DFT results

Crystal & Symmetry & Functional & Result \\
\hline
TiRb$_{2}$Br$_{5}$ & #47 & HSE06 & largest sphere-integrated Ti moment magnitude 0.86 μ_B \\
Mn$_{2}$MgI$_{6}$ & #12 & HSE06 & largest sphere-integrated Mn moment magnitude 4.63 μ_B \\
V$_{4}$Ti$_{2}$O$_{9}$ & #165 & HSE06 & largest sphere-integrated V moment magnitude 1.88 μ_B \\
MnOCl & P21/m & HSE06 & largest sphere-integrated Mn moment magnitude 3.34 μ_B \\